{"compound": "non-crystalline InGaZnO4", "system": "O atom (bonded to 1 In, 1 Ga and 3 Zn; 3.19 Å from the defect) at an O vacancy holding one H (charge +1; as H on metal; the missing O was bonded to 1 Ga and 3 Zn; nearest metals Zn at 1.8 Å, Zn at 1.9 Å, Zn at 2.6 Å, Ga at 3.0 Å and In at 3.4 Å)", "method": "LAK on r²SCAN geometries", "remark": "such values missed their lab check; a learned potential made the glass", "¹⁷O quadrupole coupling constant (C_Q) [MHz]": -2.67}
{"compound": "amorphous In-Ga-Zn oxide (In:Ga:Zn = 4:2:3)", "system": "O atom (bonded to 3 In; 2.82 Å from the defect) at an O vacancy holding two H (charge 0; as two H on metals; the missing O was bonded to 3 In; nearest metals In at 1.9 Å, In at 2.2 Å, In at 2.3 Å, Zn at 2.9 Å and Zn at 3.2 Å)", "method": "LAK on r²SCAN geometries", "remark": "such values missed their lab check; a learned potential made the glass; the sign means little, as η is near 1", "¹⁷O quadrupole coupling constant (C_Q) [MHz]": 4.67}